First-principles data

We ran MACE-MPA-0 (machine-learned potential) on GaMn8 (#139) and found that its Hill shear modulus is 42.05 GPa, its E_Hill is 114.0 GPa, its elastic constant C11 is 235.6 GPa, its elastic constant C12 is 47.23 GPa, its elastic constant C13 is 113.7 GPa and its elastic constant C33 is 168.2 GPa.
We ran r²SCAN on SnGe4Se3Te2 (I4mm) (+2% biaxial strain in the (110) plane) and found that its electron band mass is 0.17 m_e.
When BaYLiTe3 (P21/m) is calculated with PET-MAD-S 1.6+D3(BJ) (machine-learned potential), the cell volume per atom is 33.3 Å^3/atom.
We ran PET-MAD-S 1.6+D3(BJ) (machine-learned potential) on C4H8N10S8 (P-1) and found that its lowest zone-centre optic mode frequency (negative when imaginary) is 47.74 cm^-1.
We ran HSE06 on Fe2Ni9Pb (#123) and found that its theoretical energy band gap is 0.00 eV.
When Co2La3NiSn3 (#189) is calculated with LDA (VWN), the theoretical energy band gap is 0.00 eV.
We ran PBEsol on PdSi (P63/mmc) (at 3 GPa) and found that its B_0 is 181 GPa.
When Al2CdMn (#139) is calculated with MACE-MPA-0 (machine-learned potential) (remark: not the ground state; without LO-TO splitting), the highest optical phonon frequency at Γ is 271 cm^-1.
When CoInPd4 (#6) is calculated with MACE-MPA-0 (machine-learned potential), the ΔE_f is -0.13 eV/atom.
When TiNbSb (I4mm) is calculated with HSEsol+SOC, the near-Fermi-level density of states (DOS, window half-width ≈ 0.2 eV) is 0.407 states/eV per atom and the ⟨v_F⟩ is 5.095 10⁵ m/s.
We ran HSE06 on H4Hf4I4SeTe3 (#160) and found that its theoretical energy band gap is 2.08 eV.
When Mn2SnPb3 (Fmm2) (+1.2% biaxial strain in the (001) plane) is calculated with PBEsol, the a is 5.597 Å, the b-axis lattice constant is 9.709 Å, the unit-cell parameter c is 9.718 Å, the ρ_calc is 10.69 g/cm3, the mean nearest-neighbour (NN) spacing is 2.872 Å and the shortest Mn–neighbor distance in the first coordination shell is 2.799 Å.